Calculated properties

According to HSE06 hybrid DFT, Mg5CdTe2SSe3 (Pmm2) has an average volume per atom of 22.3 Å^3/atom. According to r2SCAN meta-GGA, Cd2MnS3 (P63mc) (on the lattice of Cd2ZnS3) has a lowest q = 0 optical phonon frequency ν$_{opt}$ (minus sign if imaginary) of 24.14 cm-1. At the DFT (PBEsol) level, Pt$_{3}$Pd$_{3}$Ag$_{3}$CdIn$_{2}$ (Cmm2) shows a Θ$_{D}$ (elastic) of 259.9 K. According to r2SCAN meta-GGA, FeSeS (Pmn2$_{1}$) has a lowest q = 0 optical phonon frequency ν$_{opt}$ (minus sign if imaginary) of 165.1 cm-1, a direction-averaged lattice contribution to the thermal conductivity at 300 K of 25.17 W m-1 K-1 and an average lattice thermal conductivity of the isotopically pure crystal at 300 K of 27.92 W m-1 K-1.